Simulation summary

r2SCAN+U+rVV10 run on nickel oxide (NiO₂) (P6₃mc, No. 186) finished: electron mass (in the ab plane) = 0.78 m_e, electron mass (along c) = 1.2 m_e
r²SCAN run on Ca-La-Ga compound CaLaGa (P6₃/mmc, No. 194) (remark: metallic, and in good metals electrons carry most of the heat) finished: bulk over shear modulus = 1.47, longitudinal sound speed = 4.11 km/s, transverse sound speed = 2.45 km/s, mean sound speed = 2.72 km/s, Debye temperature = 264 K, minimum lattice thermal conductivity = 0.53 W/(m K)